* Ru2Al3 (I4/mmm), Os2Al3-type structure, in shear on (110) along [1-10], other stresses relaxed: r2SCAN meta-GGA d(Al–Al) (most elongated Al–Al bond, shear strain γ = 0%) 3.076 Å, d(Al–Al) (most elongated Al–Al bond, shear strain γ = 1.4%) 3.098 Å, d(Al–Al) (most elongated Al–Al bond, shear strain γ = 3.5%) 3.132 Å, d(Al–Al) (most elongated Al–Al bond, shear strain γ = 7%) 3.192 Å, d(Al–Al) (most elongated Al–Al bond, shear strain γ = 10.5%) 3.255 Å, d(Al–Al) (most elongated Al–Al bond, shear strain γ = 14%) 3.321 Å
* V2AlC (vanadium aluminium carbide) (P63/mmc, #194), MAX phase, relaxed shear along [-12-10] on (10-10): r2SCAN meta-GGA d(Al–Al) (most elongated Al–Al bond, shear strain γ = 0%) 2.885 Å, d(Al–Al) (most elongated Al–Al bond, shear strain γ = 1.4%) 2.902 Å, d(Al–Al) (most elongated Al–Al bond, shear strain γ = 3.5%) 2.931 Å, d(Al–Al) (most elongated Al–Al bond, shear strain γ = 7%) 2.982 Å, d(Al–Al) (most elongated Al–Al bond, shear strain γ = 10.5%) 3.039 Å, d(Al–Al) (most elongated Al–Al bond, shear strain γ = 14%) 3.100 Å
* Al3Sc (scandium trialuminide) (Pm-3m, #221), L1_2 structure, at 8 GPa hydrostatic pressure, uniaxial tension along [100], other stresses relaxed, stress and strain measured from the pressurized state: r2SCAN meta-GGA (remark: past the first instability in r2SCAN) length of the most stretched Al–Al bond at 47.5% tensile strain 3.489 Å